DFT (r2SCAN) run on Li₃CuUO₅ (space group Cm) finished: magnetic moment = 0.00 μ_B/atom
DFT (r2SCAN) run on LaCu6P2 (space group P4/mmm) finished: shear modulus = 42 GPa, Young modulus = 112 GPa
r²SCAN+rVV10 run on SrCS₃ (space group R3c) finished: calculated density = 2.94 g cm⁻³, E_hull (compound itself excluded from the hull) = 202 meV atom⁻¹, atomization energy per atom = 4.57 eV/atom
DFT (r2SCAN) run on Ca2HfO4 (space group Pbam) finished: electron DOS mass = 0.76 m₀, effective electron mass mn* in the direction of lowest mass = 0.46 m₀, electron effective mass in the heaviest direction = 1.23 m₀, energy separation to the next conduction band at the CBM = 0.50 eV, hole DOS mass = 3.42 m₀, hole effective mass in the lightest direction = 1.96 m₀